Crystal  Space group  System  Theory  Remark  Defect formation energy [eV]
ordered Mo0.25W0.75S2  Imm2  point defect Va_W^0 (site 1 of 2), vs. pure elements, 24 atoms/cell  MACE-MPA-0+D3(BJ) (machine-learned potential)  -  5.20
Hf2ZrNbO8  Amm2  neutral Hf vacancy, 24-atom cell, from the pure elements  PBE  doubtful: it includes the strain energy of another functional's geometry  9.73
AlBNAs  Cm  point defect H_i^0, -1.5% biaxial strain in the (10-10) plane of the ordered structure, 36-atom supercell, referenced to the pure elements  PBEsol  -  0.70
InGaAlP3  Cm  neutral P vacancy (next to 1 Al, 2 Ga and 1 In), under +1.6% of biaxial strain in the (100) plane (on the ordered crystal's own axes), 36-atom cell, from the pure elements  SevenNet-0+D3(BJ) (machine-learned potential)  -  2.69
LiAgTa2O6  R3  neutral Ta vacancy (site 2 of 2), 40-atom cell, from the pure elements  PET-OMat-S (machine-learned potential)  -  12.95
CoNi3Si8  Cmmm  neutral Si vacancy (next to 2 Co, 2 Ni and 6 Si), 24-atom cell, from the pure elements  PBEsol  -  1.90
Nb2AlC MAX phase  P63/mmc  neutral Al-on-C antisite, under -0.75% of biaxial strain in the (0001) plane (on the ordered crystal's own axes), 32-atom cell, from the pure elements  PET-OMAD-S (machine-learned potential)  -  5.61
Ti2CN  Amm2  neutral C vacancy (site 2 of 3), 24-atom cell, from the pure elements  MACE-MPA-0 (machine-learned potential)  -  1.14